Calculated properties

compound & space group & functional & result \\
\hline
K3Na3CdBr8 & R-3m & r2SCAN+rVV10 & Vzz(K) -1.25 ×10²¹ V/m²; K quadrupolar asymmetry parameter ηQ 0.11; absolute value of eQV_zz/h at the potassium nucleus 1.82 MHz; highest K NQR frequency 0.913 MHz; Vzz(Na) 0.21 ×10²¹ V/m²; Na quadrupolar asymmetry parameter ηQ 0.34 \\
LaAuAs & P63/mmc & r2SCAN meta-GGA & Vzz(As) -9.77 ×10²¹ V/m²; As quadrupolar asymmetry parameter ηQ 0.00; absolute value of eQV_zz/h at the arsenic nucleus 73.4 MHz; highest As NQR frequency 36.7 MHz \\
Mg2ZrRh3 & P-3m1 & r2SCAN meta-GGA & Vzz(Mg) -0.12 ×10²¹ V/m²; Mg quadrupolar asymmetry parameter ηQ 0.00; absolute value of eQV_zz/h at the magnesium nucleus 0.564 MHz; highest Mg NQR frequency 0.169 MHz; Vzz(Zr) 2.94 ×10²¹ V/m²; Zr quadrupolar asymmetry parameter ηQ 0.00 \\
C20H18N4O15P2V4 & P-1 & r2SCAN+rVV10 & Vzz(P) -3.21 ×10²¹ V/m²; P quadrupolar asymmetry parameter ηQ 0.78 \\
Ce2Cl5F2 & Cmmm & r2SCAN+U & Vzz(F) 4.32 ×10²¹ V/m²; F quadrupolar asymmetry parameter ηQ 0.03 \\
ordered CuGa0.5Al0.5Se2 & I-4 & r2SCAN meta-GGA & Vzz(Ga) -0.42 ×10²¹ V/m²; Ga quadrupolar asymmetry parameter ηQ 0.00; absolute value of eQV_zz/h at the gallium nucleus 1.73 MHz; highest Ga NQR frequency 0.866 MHz; Vzz(Al) -0.088 ×10²¹ V/m²; Al quadrupolar asymmetry parameter ηQ 0.00 \\
LaRh2In & P63/mmc & r2SCAN meta-GGA & Vzz(In) 13.0 ×10²¹ V/m²; In quadrupolar asymmetry parameter ηQ 0.00; absolute value of eQV_zz/h at the indium nucleus 243 MHz; highest In NQR frequency 40.6 MHz \\
AsIF8 & C2/c & r2SCAN+rVV10 & Vzz(As) 9.75 ×10²¹ V/m²; As quadrupolar asymmetry parameter ηQ 0.24; absolute value of eQV_zz/h at the arsenic nucleus 73.3 MHz; highest As NQR frequency 37.0 MHz; Vzz(I) -226 ×10²¹ V/m²; I quadrupolar asymmetry parameter ηQ 0.17 \\